Simulation summary

Calculations on randomly distributed substitutional P on Co sites in hexagonal cobalt (Co) (P63/mmc) (c = 12.0/100 per lattice site, FM starting guess) with DFT-PBEsol yield a mean absolute local magnetic moment of 1.16 Bohr magnetons and a maximum magnitude of the on-site magnetic moment of 1.64 Bohr magnetons.